1. ordered Mg0.125Hg0.125Zn0.75Se0.125S0.125Te0.75 (Cm): N12 formation energy -0.5 eV/atom
2. CuNiLa2O6 (11-20) (R-3), film 10.9 angstroms in thickness: LDA calculated band gap E_g 0.0 eV
3. Mo5Cr4 (I4/mmm): SevenNet-l3i5 (machine-learned potential) Hill shear modulus 59.62 GPa, Hill-averaged Young's modulus 164.9 GPa, elastic tensor component C11 281.8 GPa, elastic tensor component C12 197.3 GPa, elastic tensor component C13 210.2 GPa, elastic tensor component C33 329.5 GPa
4. NbZrHf2N4 (Pmm2): r2SCAN lattice parameter a 3.187 angstrom, b 4.514 angstrom, cell length c 6.406 angstrom
5. TcSrO3, (110) thin film, thickness ≈ 10 Å, indices referred to the ordered cell: TASK IP 3.5 eV
6. GaScMg (P6_3/mmc), neutral Ga(Sc), pure-element reservoirs, 36-atom supercell: r2SCAN E_f 1.9 eV
7. Y8Ge3TeSe4 (R-3m), I substituting for Se (site 1 of 2), 1 in 8: LDA average DOS within approximately ±0.4 eV of the Fermi level 0.299 states/eV per atom
8. AlGa5NP5 (Pm), Zn(Ga) (site 4 of 5), 1-in-10 replacement: SOGGA (remark: doubtful: it includes the strain energy of another functional's geometry) substitution energy 1.0 eV
9. lenaite (silver iron sulfide), neutral S(Ag), pure-element reservoirs, 40-atom supercell: PBEsol E_f 0.9 eV
10. ordered TaNiGe0.5Si0.5 (010) (Pmc2_1), film 14.1 angstroms in thickness: HSE06 average DOS within approximately ±0.2 eV of the Fermi level 0.490 states/eV per atom
11. HgK2Te2 (C2/m): LDA conduction-band effective mass 0.30 m₀
12. RhCr (100) (Cmmm), film 8.6 angstroms in thickness: r2SCAN+rVV10 E_vac − E_F 4.8 eV
13. Sn5Ge3Si4 (P1), neutral Si vacancy (next to 2 Si and 2 Sn), 24-atom cell, from the pure elements: r2SCAN (remark: doubtful) E_f 1.6 eV
14. VNbCSn (P-3m1), neutral H(i), 32-atom supercell: LDA average DOS within approximately ±0.4 eV of the Fermi level 0.614 states/eV per atom
15. La3SO3 (R-3), neutral Cu(i), pure-element reservoirs, 28-atom supercell: r2SCAN+D3(BJ) (remark: doubtful: the run may have ended in a false, metastable or unconverged electronic or spin state) E_f 1.0 eV
16. ordered Sn0.5Ge0.5SSe (Cm), freestanding sheet, thickness of 4 layers: HSE06+D3 calculated minimum direct band gap 0.583 eV
17. ThOI2 (R3m), freestanding sheet, thickness of 4 layers: HSE06+D3(BJ) electron affinity χ 3.9 eV
18. Rh2CaB2 (Fddd), neutral V(B), pure-element reservoirs, 30-atom supercell: PET-OMAD-S (machine-learned potential) E_f 1.6 eV
19. La3Mn2N5 (Immm), (010) surface, 7.5 Å film: PBEsol (remark: not the ground state) net spin moment 0.5 μB/atom
20. Cs4IrSO3 (Cm): HSEsol net spin moment 0.1 μB/atom
21. indium monosulfide (InS), Sn(In) in a sheet, 1-in-18 replacement: optB86b-vdW (remark: doubtful: it includes the strain energy of another functional's geometry) substitution energy 1.1 eV
22. PtRh2 (100) (Pnma), film 5.4 angstroms in thickness: HSE12s average DOS within approximately ±0.2 eV of the Fermi level 1.235 states/eV per atom
23. Sn3MgO4 (C2/m): r2SCAN directionally averaged hole effective mass (harmonic mean) 0.786 m₀
24. Rh4VMg3 (R-3m): r2SCAN average DOS within approximately ±0.4 eV of the Fermi level 0.433 states/eV per atom
25. beta-Nb2C (P-31m), La substituting for Nb, 16.7% La: PBEsol average DOS within approximately ±0.4 eV of the Fermi level 0.651 states/eV per atom
26. AlGa2Y6 (10-10) (P-62m), film 6.7 angstroms in thickness: HSE06 calculated band gap E_g 0.0 eV
27. CuGeAsSe (R3m): r2SCAN calculated band gap E_g 0.0 eV
28. ordered LaAs0.8Sb0.2 (Immm), neutral V(Sb), 50-atom supercell: TASK average DOS within approximately ±0.4 eV of the Fermi level 0.173 states/eV per atom
29. Hf2TaNi (P4/mmm), (110) surface, 11.0 Å film: PBEsol specific surface energy 2.1 J m⁻²
30. Pd5Se (C2/m), (100) surface, 7.7 Å film: r2SCAN specific surface energy 0.7 J m⁻²
31. ordered Ge2.5Si1.5C (100) (Imm2), film 3.6 angstroms in thickness: PBEsol E_vac − E_F 4.5 eV
32. Ca4Al6O13 (I-43m), Mo substituting for Ca, 1 in 8: rev-vdW-DF2 net μ_spin per cell 2 μB, largest local magnetic moment (spin contribution) 1.403 μB